With DFT (r2SCAN), we obtain for trigonal intermetallic V3Cr8Al (P3m1, trigonal) a distance between nearest chromium atoms of 2.29 Å, a V–Cr nearest-neighbor distance of 2.73 Å and a Cr–Al nearest-neighbor distance of 2.76 Å.
Calculations on rhombohedral intermetallic Sc4Co2RhZn (R-3m, rhombohedral) with DFT (r2SCAN) yield a Sc–Rh nearest-neighbor distance of 2.73 Å, a Sc–Co nearest-neighbor distance of 2.76 Å and a Sc–Zn nearest-neighbor distance of 2.80 Å.
With r2SCAN+rVV10, we obtain for RbKPb2Cl6 (Amm2) a Pb–Cl nearest-neighbor distance of 2.84 Å, a K–Cl nearest-neighbor distance of 3.25 Å and a Rb–Cl nearest-neighbor distance of 3.36 Å.
With DFT (r2SCAN), we obtain for orthorhombic yttrium vanadium antimonide (YVSb3) (Pbcm, orthorhombic) a V–Sb nearest-neighbor distance of 2.75 Å, a distance between nearest antimony atoms of 3.01 Å and an Y–Sb nearest-neighbor distance of 3.18 Å.